Calculated properties

At the HSE06 ΔSCF on r2SCAN+rVV10 geometries level, a surface Zn atom (bonded to 4 O, and to O of the adsorbate; 1.2 Å below the adsorbate-free surface's top heavy atom) beside reacted H2O2 (split into HO2 (on Zn) and H (on O)) on hydroxylated wz-ZnO(0001) (5.6 μ-OH nm⁻²) (adsorbed at a surface density of 0.92 × 10¹⁴ per cm²) (remark: the slab has an unscreened polarization field; the slab's own field lowers the top's lines by roughly 0.2 eV against the substrate's; other products may be lower) shows a ΔBE(Zn 2p3/2) vs. the substrate peak of 0.11 eV.